formula; symmetry; case; method; remark; net spin moment of the cell [μB]; largest spin moment on one atom [μB]
CaMnGe₂O₇; C2, no. 5; vanadium at the germanium position, on 1 of 6 sublattice sites; DFT (PBEsol); -; 10; 3.227
ZnTe; P6₄22, no. 181; Ni_{Zn} center, on 1 of 12 sublattice sites; r2SCAN+rVV10; doubtful: the moment doesn't fit the electron count, so bands are partly filled on this k-mesh; 1.86; 1.134
ordered WSe₁.₂₅Te₀.₇₅; P3m1, no. 156; P_{Se} center (site 3 of 5), 6.67% P doping; vdW-DF-C09; doubtful; 0.440; 0.140
modified spinel Mg₂SiO₄; -; Pt_{Si} center, on 1 of 8 sublattice sites; DFT (PBEsol); -; 2; 0.760